Calculated properties

Ba4Zn3CdSn4 (Imm2)
functional: r²SCAN
average distance between Cd and its 3 nearest neighbours: 2.808 Å